Compound & Space group & Method & N$_v$ at room temperature [cm^-3] & Energy offset ΔE to the next same-spin valence band [eV] & Magnitude of the VBM offset between spin channels [eV] \\
\hline
monoclinic KSr$_2$NpBr$_8$ & #10 & r2SCAN+rVV10 & 4.9e+20 & 0.05 & 1.68 \\